Calculated properties

rev-vdW-DF2 run on subsurface interstitial O under the Pt(111) surface, the most weakly bound atom of an adsorbed layer of 10.6 O atoms/nm² (5 per cell), with the others left on the surface, most stable site up to 2.15 Å deep (remark: the layer reconstructs the surface, and other reconstructions may be lower) finished: O height above the topmost atoms of the clean surface = -0.46 Å, shortest O–Pt distance = 1.99 Å, distance from O to its nearest O neighbor in the adlayer = 2.57 Å, QTAIM charge of O = -0.70 e
harmonic transition-state theory on rev-vdW-DF2 run on reaction SiH3N(CH3)2* → N(CH3)2* + SiH3* on Ni/Si-terminated NiSi(111) precovered with 1.9 (EtCp) per nm², slab area 1.54 × 10⁻¹⁴ cm² per cell (remark: this method missed its lab check on clean surfaces' barriers; may be too fast, as any rise to the separated fragments isn't counted) finished: log10 of the rate constant of the forward reaction in s⁻¹ at 200 °C = 9.8, log10 of the rate constant of the forward reaction in s⁻¹ at 300 °C = 10.2, log10 of the rate constant of the forward reaction in s⁻¹ at 400 °C = 10.6
HSE06 run on N vacancy with added H near the Al₂O₃/GaN(0001) interface, Al₂O₃/GaN interface 1, gallium-polar (0001) orientation of the GaN, 4.1 Å into the GaN (remark: one site in one model; the passivant doesn't stay bonded at the defect; this method missed its lab check) finished: +2/0 CTL relative to the GaN VBM = 2.19 eV
r²SCAN with HSE06 band edges run on Zn2SnO4 (P4122), interstitial Ag (remark: a lower state may be missing) finished: lowest charge state that is stable = 0.00 e
RPBE ΔSCF on r²SCAN+rVV10 geometries run on pristine molybdenum (110) substrate, C atom (bonded to 2 H, N and C; one of 6 alike) of intact adsorbed Ta(NtBu)(NEt2)3, adsorbate coverage of 0.65 per nm² (remark: its lab check passed, but had no case like this) finished: BE(C 1s) relative to the Fermi edge with single-line experimental calibration = 285.43 eV
r2SCAN run on amorphous gallium zinc oxide with an atomic Ga:Zn ratio of 5:1, O atom (bonded to 3 Ga; 2.75 Å from the defect) at an O vacancy (charge +2; the missing O was bonded to 3 Ga; nearest metals Ga at 1.7 Å, Ga at 2.4 Å, Ga at 2.7 Å, Ga at 2.9 Å and Ga at 3.2 Å) (remark: such values missed their lab check; a learned potential made the glass) finished: ¹⁷O QCC (C_Q) = 6.15 MHz, asymmetry parameter η of the electric field gradient tensor = 0.48
HSE06 run on diamond-cubic germanium (Fd3̄m, cubic), aluminum substitutional next to an aluminum substitutional, total magnetic moment 1 μB for q = -1 and 0 μB for q = -2 (remark: the pair isn't bound at some charges) finished: (-/2-) CTL above the VBM = 0.33 eV, (-/2-) CTL below the CBM = 0.46 eV
ωB97M-V/C-PCM//B3LYP-D4 run on HCl-assisted oxidation by H₂O₂ in water of the Ge-Si bond in a GeH(OH)₂-SiH₃ cluster representing SiGe, 3 more explicit waters, c(etchant) = 1 mol/L, etchant preassembled, oxidation in multiple steps (remark: this method missed its lab check) finished: Gibbs free energy change from the separated reactants to the product complex at 25 °C = -455.0 kJ mol⁻¹
PBEsol on r²SCAN geometries run on an extra La atom in organosilicate glass (SiCOH) with one methyl group to each Si, charge +1, mean over cells (remark: not checked against measurements; the glass is a bond-switching model; a saddle is unconfirmed; a lower path may be missing; charge or spin leaves the guest in some cells) finished: diffusion barrier for 10 Å of travel starting at the global-minimum site = 2.97 eV
r²SCAN+rVV10 run on MgZnSe2 (P-4m2), Sb on Se's site, an ordered alloy (remark: the spin is unsure) finished: N_unpaired (q = +3) = 0.0, N_unpaired (q = +2) = 1, N_unpaired (q = 0) = 1, N_unpaired (q = -1) = 0.0, Sb local moment for q = +2 (PAW sphere) = 0.32 μ_B, Sb local moment for q = 0 (PAW sphere) = 0.29 μ_B
HSE06 run on HfZrO₄ (hafnium zirconate) (Pc, monoclinic), strontium dopant on a hafnium site, polar orthorhombic phase, Hf and Zr in alternate (001) planes, charge -1, spin 1/2, about C1 symmetry, nucleus: Hf with 7 O at 2.03 to 2.26 Å, 2.08 Å from the atom with the most spin (remark: this charge is never the stable one; the isotropic part lacks core polarization) finished: ¹⁷⁷Hf A-tensor eigenvalue of smallest magnitude = -24.1 MHz, principal component of A(¹⁷⁷Hf) with the second-largest magnitude = -25.7 MHz, ¹⁷⁷Hf HFC principal value A_ii (greatest in magnitude) = -27.4 MHz
HSE06 ΔSCF on r²SCAN geometries run on In-Ga-Zn oxide (amorphous, 1:1:2 metal atomic ratio), O atom (neighbours Zn at 1.88 Å (which has 3 O), Zn at 1.99 Å (4 O), In at 2.25 Å (6 O), In at 2.53 Å (5 O); 2.4 Å from the defect) at an O vacancy (charge +2; the missing O was bonded to 1 Ga and 3 Zn; nearest metals Zn at 2.1 Å, Zn at 2.3 Å, Ga at 2.9 Å, Zn at 2.9 Å and Zn at 3.4 Å) (remark: not checked against measurements; a learned potential made the glass; without the cell's charged background, about 0.2 eV higher per unit of positive charge) finished: E_B(O 1s) − ⟨E_B(O 1s, defect-free film)⟩ = 0.54 eV
binary-encounter-Bethe (BEB) theory on G0W0 levels//ωB97X-D3(BJ) run on gaseous OsO2Cl, name: chlorodioxoosmium (remark: not checked against measurements) finished: total electron-impact ionization cross section at 12 eV = 0.228 Å², total electron-impact ionization cross section at 15 eV = 1.11 Å², total electron-impact ionization cross section at 20 eV = 3.49 Å², total electron-impact ionization cross section at 30 eV = 6.91 Å², total electron-impact ionization cross section at 50 eV = 9.98 Å², total electron-impact ionization cross section at 70 eV = 10.8 Å²
harmonic transition-state theory on RPBE//rev-vdW-DF2 run on the reaction Ru(dmpd)2* → Ru(CH3C(CH2)CHC(CH2)CH2)(dmpd)* + H* on Ru(10-15) precovered with 1.2 dmpd per nm², 1.69 nm² cell, dmpd: 2,4-dimethylpentadienyl (remark: an adsorbed state may be short-lived; may be too fast, as any rise to the separated fragments isn't counted; the reactant is unbound in this method, so this means little) finished: log10 of the rate constant of the forward reaction in s⁻¹ at 200 °C = 9.3, log10 of the rate constant of the forward reaction in s⁻¹ at 300 °C = 9.8, log10 of the rate constant of the forward reaction in s⁻¹ at 400 °C = 10.3
one-shot HSE06 on r²SCAN+rVV10 orbitals and geometries run on antipolar o-ZrO₂ (100) film (Pbca, freestanding, 6 cation layers thick), 10.1 × 5.3 × 5.1 Å cell setting, each surface with 1 × (2 N in place of 3 O) per 27 Å² cell (remark: not checked against measurements; the bare film is only metastable) finished: oxygen-to-nitrogen exchange reaction energy of the bare film with NH₃, evolving H₂O, per 3 O replaced by 2 N (negative when favoured) = 4.492 eV, Δ(E_vac − E_VBM) relative to the bare film (bulk VBM, mean of the two faces) = -1.64 eV
PBEsol on r²SCAN geometries run on Ag_i in amorphous HfSiO₄, q = -1, E_F = E_g/2 above the VBM, average of the lowest-energy sites of all cells (remark: not checked against measurements; a learned potential made the glass) finished: dissolution energy relative to bulk Ag = 2.94 eV, insertion energy relative to an isolated Ag atom = -0.15 eV